- amorphous SiO2 with 1.4 free OH per nm², etch step (*O)3Si(OH) + HF(g) + NH3(g) → (*O)2SiF(OH) + *OH + NH3(g) (HF breaking the Si-O back bond, with NH3 as the proton's relay), at the Si that starts bonded to O at 1.62, O at 1.64, O at 1.64 and O at 1.66 Å, whose 1.66 Å bond breaks, 1.45 nm² cell: HSE06-D3(BJ)//r²SCAN+rVV10 (remark: one patch of a glass that a learned potential made; one site of one small amorphous model; the surface is metastable, as it has a lower form) calculated gap of the thin slab with its surface states (before the step) 6.89 eV, highest occupied level of the slab (before the step, relative to vacuum) -8.95 eV, lowest unoccupied level of the slab (before the step, relative to vacuum) -2.05 eV, calculated gap of the thin slab with its surface states (after the step, with any gaseous product gone) 7.11 eV, highest occupied level of the slab (after the step, with any gaseous product gone, relative to vacuum) -8.58 eV, lowest unoccupied level of the slab (after the step, with any gaseous product gone, relative to vacuum) -1.48 eV